DFT results

orthorhombic intermetallic Ni5PdAgBi in Amm2 was studied in HSE06 (remark: doubtful: the cell isn't fully relaxed), where its density of electronic states g(E) within roughly 0.4 eV on either side of the Fermi level equals 0.304 states/eV per atom, its spin polarization around the Fermi energy equals -10.19 %, its highest spin magnetic moment among all atomic sites equals 1.004 Bohr magnetons and its mixing energy relative to Pd6AgBi and Ni6AgBi in the P4/mmm structure equals -81.93 meV/atom.
Hf incorporated on the Ti sublattice (Hf_{Ti}) (site 1 of 2) in 6H-TiBaO3 (sublattice concentration 1/6) was studied in HISS, where its computed largest gap near EF equals 4.172 eV and its computed occupied-unoccupied gap equals 4.172 eV. Experimentally, undoped TiBaO3 (P4mm) has a band gap of 3.3 eV.
Cu6AuSn in P-6m2 was studied in mBEEF (remark: doubtful: it includes the strain energy of another functional's geometry), where its enthalpy of formation equals -0.05 eV per atom.
tetragonal ordered Hf0.2Ti0.8C (110) in I4/mmm (6.6-Å-thick slab) was studied in r2SCAN+rVV10, where its density of electronic states g(E) within roughly 0.2 eV on either side of the Fermi level equals 0.180 states/eV per atom.
tetragonal intermetallic MnCoNi2Al4 in P4/mmm was studied in MACE-MPA-0 (machine-learned potential), where its V/N equals 12.1 A^3/atom.
Within PBE0, Be4Zn3CdS2Te6 in Fmm2 (remark: doubtful: it includes the strain energy of another functional's geometry) is found to have a mixing energy relative to Be2Cd2STe3 and Be2Zn2STe3 in the Pmm2 structure of 5.072 meV/atom.
Within HLE17, CoNi2CuAl4 in P4mm is found to have a density of electronic states g(E) within roughly 0.4 eV on either side of the Fermi level of 0.292 states/eV per atom, a spin polarization around the Fermi energy of 4.11 % and a highest spin magnetic moment among all atomic sites of 0.754 Bohr magnetons.
Sc5CuZn4 in P4/mmm was studied in r²SCAN, where its density of electronic states g(E) within roughly 0.2 eV on either side of the Fermi level equals 0.726 states/eV per atom.
orthorhombic intermetallic CaIn2SnBi2 (110) in Pmc21 (12.7-Å-thick slab) was studied in GGA-PBEsol, where its workfunction equals 3.28 eV.
Within r2SCANh, a neutral He interstitial in LiCaUF8 in I-4 (33-atom cell) is found to have a computed occupied-unoccupied gap of 2.457 eV, a total magnetic moment per cell of 3 Bohr magnetons and a highest spin magnetic moment among all atomic sites of 0.862 Bohr magnetons.
Within HSE06+D3(BJ), monoclinic titanium tin tantalum sulfide TiSn2TaS8 in P2/m is found to have a computed electronic band gap of 0.00 eV.
As incorporated on the Si sublattice (As_{Si}) (next to 2 Nb, 4 Pd and 3 Ti) in orthorhombic titanium niobium palladium silicide TiNbPd2Si2 in Pmn21 (12.5% As-doped) was studied in LDA (remark: doubtful: the average over energy may be far from the value at the Fermi level itself, and can even change the other way), where its density of electronic states g(E) within roughly 0.4 eV on either side of the Fermi level equals 0.600 states/eV per atom.
A neutral vanadium self-interstitial in monoclinic beryllium vanadium oxide BeV2O6 in C2 (simulation box of 36 atoms) was studied in PBE0, where its computed largest gap near EF equals 3.058 eV, its computed occupied-unoccupied gap equals 3.058 eV and its total magnetic moment per cell equals 5 Bohr magnetons.
monoclinic intermetallic NiCu2AgAl in Pm was studied in GGA-PBEsol, where its density of electronic states g(E) within roughly 0.4 eV on either side of the Fermi level equals 0.629 states/eV per atom, its spin polarization around the Fermi energy equals -12.32 %, its highest spin magnetic moment among all atomic sites equals 0.188 Bohr magnetons and its mixing energy relative to NiCu3Al and NiAg3Al in the R3m structure equals 41.33 meV/atom.
Within r²SCAN, tetragonal RuK2Cl4Br2 (101) in I4/mmm (11.4-Å-thick slab) is found to have a net spin moment of 0.22 μ_B/atom.
Within HSE12s, CoCu in P3m1 (remark: doubtful: the cells may be in different spin or electronic states, so their differences needn't come from the stated change) is found to have a density of electronic states g(E) within roughly 0.4 eV on either side of the Fermi level of 0.239 states/eV per atom, a spin polarization around the Fermi energy of -4.84 % and a highest spin magnetic moment among all atomic sites of 2.470 Bohr magnetons.
Within r²SCAN, Cu incorporated on the Zn sublattice (Cu_{Zn}) (site 2 of 3) in orthorhombic intermetallic Ba2Au3Zn4Sn in C222 (sublattice concentration 1/12) is found to have a ΔE_sub of 0.54 eV.
trigonal BeBaPH (11-20) in P3m1 (9.9-Å-thick slab) was studied in HSE06, where its computed electronic band gap equals 2.05 eV.
tetragonal intermetallic CsRb2In9 in I-4m2 was studied in PET-MAD-S 1.6 (machine-learned potential), where its elastic-constant Debye temperature TD equals 157.2 K.
Within r²SCAN, the (11-20) surface of PtBi2Se in R-3m (4.0 Å film) is found to have a density of electronic states g(E) within roughly 0.2 eV on either side of the Fermi level of 0.239 states/eV per atom.
Sb incorporated on the Ge sublattice (Sb_{Ge}) in rhombohedral Sc2MgGeO6 in R3 (14.3% Sb-doped) was studied in GAM, where its total magnetic moment per cell equals 0.999 Bohr magnetons and its highest spin magnetic moment among all atomic sites equals 0.253 Bohr magnetons.
Within SevenNet-0 (machine-learned potential), cubic intermetallic Sc3TiCo16Au4 in P-43m is found to have a shear modulus (VRH average) of 42.12 GPa, a Young's modulus (Voigt–Reuss–Hill average) of 116.6 GPa, a largest normal-mode wavenumber at the simulation cell's Brillouin-zone center of 307.7 1/cm, a mixing energy relative to TiCo4Au and ScCo4Au in the F-43m structure of 0.832 meV/atom, an isotropic Poisson ratio (VRH) of 0.384 and a polycrystalline P-wave velocity of 4.752 km s⁻¹.
Within HSE12, orthorhombic strontium calcium iron oxide Sr3CaFe4O12 in Amm2 is found to have a density of electronic states g(E) within roughly 0.4 eV on either side of the Fermi level of 0.066 states/eV per atom, a spin polarization around the Fermi energy of 99.93 % and a highest spin magnetic moment among all atomic sites of 3.724 Bohr magnetons.
A neutral Ar interstitial (Ar_{i}) in trigonal RbGeO6I in P312 (27-atom supercell, referenced to the pure elements) was studied in OFR2 (remark: doubtful: it includes the strain energy of another functional's geometry), where its energy of formation equals 0.89 eV.
monoclinic strontium copper indium selenide SrCuInSe3 (010) in P21/m (10.1-Å-thick slab) was studied in HSE06, where its computed electronic band gap equals 2.01 eV.
tetragonal intermetallic MoPtNi2 (100) in I4/mmm (5.6-Å-thick slab) was studied in HSE06 (remark: doubtful: it includes the strain energy of another functional's geometry), where its surface energy per unit area equals 2.63 J m-2.
Within optB88-vdW, the (11-20) surface of BaPdP in P-6m2 (6.2 Å film) is found to have a computed electronic band gap of 0.00 eV.
Within HSE06, a neutral Ru-on-Si antisite (11-fold site) in Ru2Ni5Ge2Si2 in P3m1 (33-atom cell) is found to have a density of electronic states g(E) within roughly 0.4 eV on either side of the Fermi level of 0.407 states/eV per atom.
A (101)-oriented film of intermetallic NbPd (film thickness ~9 Å, {111}-oriented with respect to the parent cubic axes) was studied in GGA-PBEsol, where its workfunction equals 4.75 eV.
tetragonal lanthanum titanium aluminum germanide LaTiAlGe2 in I-4m2 was studied in r²SCAN, where its lattice constant a equals 4.111 Å, its unit cell dimension c equals 12.03 Å, its density ρ equals 5.867 g cm⁻³, its average nearest-neighbor distance equals 2.737 Å and its shortest interatomic distance d_min equals 2.616 Å.
Within HSE06, tetragonal YBaSe2H in P4/mmm is found to have a lattice constant a of 5.542 Å, a unit cell dimension c of 4.291 Å, a density ρ of 4.853 g cm⁻³, an average nearest-neighbor distance of 2.668 Å and an average distance d_avg from Se to the 2 nearest atoms of 2.771 Å.
Within LDA, Mg incorporated on the Ti sublattice (Mg_{Ti}) in hexagonal intermetallic TiCu2 in P6/mmm (sublattice concentration 1/9) (remark: doubtful: it includes the strain energy of another functional's geometry) is found to have a ΔE_sub of 1.13 eV.